With r2SCAN, we obtain for SnS, doped with 10^18.85 cm⁻³ Na, grown at 300 °C with anion share 1 (remark: an upper limit) a common logarithm of the compensating charge per cubic centimetre of 12.

With r2SCAN, we obtain for SnSe doped to 10^19.08 cm⁻³ with sodium and grown at 310 °C with the anion chemical potential a fraction 1 of the way from the anion-poor to the anion-rich limit (remark: an upper limit) a common logarithm of the compensating charge per cubic centimetre of 12.

With r2SCAN, we obtain for 1500 °C-grown diamond (C) B-doped to 10^19 cm⁻³ (remark: an upper limit) a common logarithm of the compensating charge per cubic centimetre of 12.